{"formula": "Rh2Cu", "sg": "P2/m, #10", "xc": "DFT (PBEsol)", "cell volume per atom [Å³/atom]": 13.0}
{"formula": "Nb11Mo", "sg": "Immm, #71", "xc": "HSE12s", "cell volume per atom [Å³/atom]": 17.6}
{"formula": "Co4Pt5Cu", "sg": "P4/mmm, #123", "case": "+1% biaxial strain in the (001) plane", "xc": "DFT-LDA", "cell volume per atom [Å³/atom]": 12.8}
{"formula": "Fe2Co", "sg": "P-3m1, #164", "case": "-2.4% biaxial strain in the (0001) plane", "xc": "DFT (PBEsol)", "cell volume per atom [Å³/atom]": 10.6}
{"formula": "Ti5Mo4Ni", "sg": "P4/mmm, #123", "xc": "r2SCAN meta-GGA", "cell volume per atom [Å³/atom]": 15.3}
{"formula": "Ba2IrO4", "sg": "I4/mmm, #139", "case": "+1% biaxial strain in the (001) plane", "xc": "PET-OMat-S (machine-learned potential)", "cell volume per atom [Å³/atom]": 16.1}
{"formula": "NaBa2O6Br", "sg": "Fm-3m", "xc": "MACE-MPA-0 (machine-learned potential)", "cell volume per atom [Å³/atom]": 14.3}
{"formula": "MnCu4Zn5", "sg": "P4/mmm", "xc": "PET-OMat-S (machine-learned potential)", "cell volume per atom [Å³/atom]": 13.0}